Computed values

We ran MACE-MPA-0 (machine-learned potential) on WTeO6 (space group P21) (remark: doubtful) and found that its Debye temperature (elastic) is 540.6 K.